formula & space group & system & method & remark & result \\
\hline
CsS4SiSm & P212121, No. 19 & missing sulfur atom (v_S), Wyckoff position 4a (0.11, 0.25, 0.85) & r2SCAN+rVV10 with HSE06 band edges & - & ZPL (e⁻ capture at q = +1) 2.31 eV; lattice reorganization energy λ (e⁻ capture, initial q = +1) 1.00 eV; mean phonon energy ħω for electron capture at q = +1 34 meV; lower bound on the Huang–Rhys factor S for electron capture in charge state +1 29.6; classical CC-diagram barrier to nonradiative electron trapping by a defect of charge +1 0.43 eV; photoluminescence peak energy for radiative recombination of a conduction-band electron with the defect in charge state +1 1.31 eV \\
AlC3Zr4(10-11) & P63/mmc, No. 194 & Zr-terminated, with C (out of ZrC), Al, Zr, Zr, Zr, C, C, ZrC, Zr, Al, C and Zr beneath & r2SCAN meta-GGA & - & WF 3.26 eV \\
filled skutterudite CeFe4P12 & Im-3 & Si on P's site, in the growth that favours it most & r2SCAN with HSE06 band edges & - & formation energy (charge 0, Fermi level at VBM) 1.26 eV; formation energy (charge -1, Fermi level at VBM) 1.27 eV \\
CaCu2Ge2 & I4/mmm & (001) surface, ending in half a plane of Ca over Ge & r2SCAN meta-GGA & - & surface energy γ 1.30 J m⁻² \\
B2Co2Y(101) & I4/mmm, No. 139 & B-terminated, with Co beneath & r2SCAN meta-GGA & - & surface energy γ 2.67 J m⁻² \\
BaAg2CuV2O8 & P-1 & - & r2SCAN meta-GGA & - & V–O nearest-neighbor distance 1.68 Å; Cu–O nearest-neighbor distance 1.92 Å; Ag–O nearest-neighbor distance 2.31 Å; Ba–O nearest-neighbor distance 2.69 Å \\
S4Se4SiV4(210) & F-43m, No. 216 & terminated by Se (out of VSe), with S (out of SeS2), V, SeS (out of SeS2), V (out of VSe) and Si beneath, from the bulk band edges & r2SCAN meta-GGA & - & electron affinity 5.05 eV \\
Rb2SSb2Se3 & P1, No. 1 & missing antimony atom (v_Sb), Wyckoff position 1a at (0.73, 0.26, 0.47), chemical potentials most favourable to the defect & r2SCAN+rVV10 with HSE06 band edges & - & formation energy (charge +1, Fermi level at VBM) 0.25 eV; formation energy (charge -1, Fermi level at VBM) 2.28 eV; formation energy (charge -3, Fermi level at VBM) 4.62 eV \\
AlNTi3(010) & Cmcm, No. 63 & terminated by a half-occupied layer of Al, with 2 Ti beneath & r2SCAN meta-GGA & - & tensile surface stress τ averaged over in-plane directions 2.4 N/m \\
HfO2 & Pca21, No. 29 & scandium replacing hafnium neighboring lanthanum replacing hafnium (Sc_Hf–La_Hf) & r2SCAN meta-GGA & - & metastable trap level Et − Ev (-1/-2) 0.51 eV \\
Ba3(AsO4)2 & R-3m & interstitial O & HSE06 hybrid DFT & further charges may be stable & trap level Et − Ev (+2/+1) 0.83 eV; trap depth Ec − Et (+2/+1) 5.45 eV; trap level Et − Ev (+1/0) 1.41 eV; trap depth Ec − Et (+1/0) 4.87 eV; trap level Et − Ev (0/-2) 3.10 eV; trap depth Ec − Et (0/-2) 3.18 eV \\
NiSe4V & P2/m, No. 10 & - & r2SCAN+rVV10 & - & exfoliation energy (E_exf) 21.9 meV Å⁻²; E_exf per atom 75 meV atom⁻¹; exfoliation energy relative to a lower-energy bulk stacking 23.5 meV Å⁻²; monolayer density of states at the Fermi level 0.28 per eV per atom; monolayer WF 5.46 eV \\